{"formula": "the reaction Ir(EtCp)(chd)* → Ir(chd)* + (EtCp)* on Ir(211) precovered with 1.6 (EtCp) per nm²", "case": "1.82 nm² cell, chd: 1,3-cyclohexadiene", "xc": "r2SCAN+rVV10//rev-vdW-DF2", "remark": "the same calculation in rev-vdW-DF2 missed its lab check on clean surfaces' barriers; the barrier may be far too high, as the path may not begin at the reactant's lowest pose; it binds differently on the clean surface", "transition-state destabilization relative to the clean surface, both energies referenced to the gas (positive = less stable) [eV]": 2.62}
{"formula": "the reaction Mo(CH2CHCH2)Cp(CO)2* → MoCp(CO)2* + CH2CHCH2* on Mo(110) precovered with 4.6 NH per nm²", "case": "1.75 nm² cell", "xc": "r2SCAN+rVV10//rev-vdW-DF2", "remark": "the same calculation in rev-vdW-DF2 missed its lab check on clean surfaces' barriers; the barrier may be too high, as the path starts above the reactants' lowest state; the saddle has no imaginary mode on a rigid slab; the clean surface's value is doubtful", "transition-state destabilization relative to the clean surface, both energies referenced to the gas (positive = less stable) [eV]": 0.88}
{"formula": "the reaction HCHO* → HCO* + H* on Ru(0001) precovered with 1.3 PhEt per nm²", "case": "1.59 nm² cell, PhEt: ethylbenzene", "xc": "rev-vdW-DF2", "remark": "this method missed its lab check on clean surfaces' barriers; the clean surface's cell may differ in width", "transition-state destabilization relative to the clean surface, both energies referenced to the gas (positive = less stable) [eV]": -0.06}
{"formula": "RhH(CO)₄* → Rh(CO)₄* + H* on Rh(111) already carrying 7.9 × 10¹⁴ O adatoms/cm²", "case": "surface cell area 1.01 nm²", "xc": "r2SCAN+rVV10//rev-vdW-DF2", "remark": "the same calculation in rev-vdW-DF2 missed its lab check on clean surfaces' barriers; the layer rearranges into a higher form than its reference, and a lower one may exist; the search may have missed a lower arrangement of the layer; the saddle is mainly another motion than the bond's breaking; the slab's lower magnetic state isn't used; it binds differently on the clean surface; the clean surface's value is doubtful", "transition-state destabilization relative to the clean surface, both energies referenced to the gas (positive = less stable) [eV]": 2.13}